1. reduced-density amorphous InGaZnO4 (ρ = 5.53 g cm⁻³), In atom (neighbours O at 2.15, 2.18, 2.20, 2.23 and 2.33 Å; H at 1.84 Å; nearest metal In at 3.15 Å; 1.84 Å from the defect) at interstitial H (charge -1; as H on metal; nearest metals In at 1.8 Å, In at 2.3 Å, Ga at 3.2 Å, Zn at 3.5 Å and Ga at 3.5 Å): r2SCAN meta-GGA (remark: such values missed their lab check, which had only other elements; a learned potential made the glass; usually not the lowest form at this charge) indium-115 quadrupolar coupling C_Q -132 MHz, quadrupole asymmetry parameter η 0.43
2. α-cristobalite SiO2 (101) with silanol number αOH = 4.9 nm⁻² (single silanols), Cl atom (in C3H7ClSi; bonded to Si; accepting an H bond from O) of the adsorbed product of the step O-Si(nPr)Cl2* + H → O-Si(nPr)Cl* + HCl (earlier: Si(nPr)Cl3 binds at O-H and loses Cl as HCl), coverage 0.61 × 10¹⁴ cm⁻²: r²SCAN ΔSCF on r²SCAN+rVV10 geometries (remark: not checked against measurements; the product may have lower forms) core-level Cl 2p3/2 binding-energy shift (relative to Cl bonded to Si in gaseous Si(nPr)Cl3) -0.71 eV, initial-state part of the Cl 2p3/2 shift (relative to Cl bonded to Si in gaseous Si(nPr)Cl3) 0.07 eV, final-state (screening) part of the Cl 2p3/2 shift (relative to Cl bonded to Si in gaseous Si(nPr)Cl3) -0.78 eV
3. scission of surface-bound Ru(C2H5)F4 into surface-bound RuF4 and C2H5 on Ru(0001): harmonic transition-state theory on RPBE//rev-vdW-DF2 (remark: the saddle has no imaginary mode on a rigid slab; further bonds break past the saddle) lg(k_fwd/s⁻¹) at 200 °C 7.1, lg(k_fwd/s⁻¹) at 300 °C 8.1, lg(k_fwd/s⁻¹) at 400 °C 8.8, log₁₀(k_−1/s⁻¹), reverse step, per site with θ = 1 for each reacting adsorbate, T = 300 °C 7.5
4. amorphous HfO2 with 6.7 OH/nm², reaction O-H* + SnCl4 → O-SnCl3* + HCl, in-plane cell area 1.19 nm²: optB88-vdW//r²SCAN+rVV10 (remark: not checked against measurements; one patch of a glass that a learned potential made) reaction energy from the separated reactants to the adsorbed products -0.61 eV, reaction energy from the separated reactants to the separated products -0.43 eV, energy cost of desorbing the volatile by-product 0.18 eV